Computed values

Ag8In (I4/mmm, No. 139) by SevenNet-0 (machine-learned potential) => formation energy from the elements -0.02 eV atom⁻¹
Hf4V4SiGe3 (Amm2, No. 38) by DFT (PBEsol) (remark: doubtful: it relaxed to a cell whose proportions differ from the given one's by over 8%) => formation energy from the elements -0.69 eV atom⁻¹
Cs2AgAuCl2Br4 (I4/mmm, No. 139) by r2SCAN meta-GGA => formation energy from the elements -1.24 eV atom⁻¹
Pd2AuCu3 (P4/mmm, No. 123) by DFT (PBEsol) => formation energy from the elements -0.11 eV atom⁻¹
Zr6MnIn2 (P-62m, No. 189) by DFT-LDA (remark: doubtful: it includes the strain energy of another functional's geometry) => formation energy from the elements -0.26 eV atom⁻¹
Y3Bi2S (P-3m1, No. 164) by SevenNet-0 (machine-learned potential) => formation energy from the elements -1.27 eV atom⁻¹
MgV2Ir3 (P4/mmm, No. 123) by BLYP (remark: doubtful: it includes the strain energy of another functional's geometry) => formation energy from the elements -0.54 eV atom⁻¹
K2RuCl4Br2 (I4/mmm, No. 139) by r2SCAN+D3(BJ)-ATM => formation energy from the elements -1.46 eV atom⁻¹
SrNi2F6 (P-31m, No. 162) by r2SCAN meta-GGA => formation energy from the elements -2.90 eV atom⁻¹
ZrCl2Br2 (P2/c, No. 13) by rev-vdW-DF2 => formation energy from the elements -1.83 eV atom⁻¹
La2Pt2In (P4/mbm, No. 127) by PET-OMAD-S (machine-learned potential) => formation energy from the elements -1.05 eV atom⁻¹
TaNi2Te2 (Pnma) by r2SCAN+rVV10 => formation energy from the elements -0.39 eV atom⁻¹
AuCuIn (I4/mmm, No. 139) by r2SCAN meta-GGA => formation energy from the elements -0.14 eV atom⁻¹
Ti6Co5Ir (Immm, No. 71) by PET-OMat-S (machine-learned potential) => formation energy from the elements -0.48 eV atom⁻¹
Cd8SeSTe6 (Pm, No. 6) by PBEsol+D3(BJ) (remark: doubtful: it includes the strain energy of another functional's geometry) => formation energy from the elements -0.22 eV atom⁻¹
Mg3ZnIn2 (P4/mmm, No. 123) by r2SCAN meta-GGA => formation energy from the elements -0.10 eV atom⁻¹
FeSi2 (P4/mmm) by DFT-LDA (remark: doubtful: it includes the strain energy of another functional's geometry) => formation energy from the elements -0.44 eV atom⁻¹ [measured: formation enthalpy -77.8 kJ/mol (tetragonal)]
NiC2N2SeS (Cm) by r2SCAN+rVV10 => formation energy from the elements 0.11 eV atom⁻¹
WReS2Se2 (Cm, No. 8), isolated sheet, 1-layer by r2SCAN+D3(BJ) => formation energy from the elements -0.45 eV atom⁻¹
WMoGeSi3 (Cmcm, No. 63) by r2SCAN meta-GGA => formation energy from the elements -0.27 eV atom⁻¹
Y5S6 (C2/m, No. 12) by LAK (remark: doubtful: it includes the strain energy of another functional's geometry) => formation energy from the elements -2.33 eV atom⁻¹
Fe6Cr2MoMn3 (Immm, No. 71) by r2SCAN meta-GGA (remark: doubtful) => formation energy from the elements 0.20 eV atom⁻¹
Ta2Fe3Co (P6_3/mmc, No. 194) by MACE-MPA-0 (machine-learned potential) => formation energy from the elements -0.21 eV atom⁻¹
Zn2HgS3 (Cmc2_1, No. 36) by HSE06 hybrid DFT => formation energy from the elements -0.73 eV atom⁻¹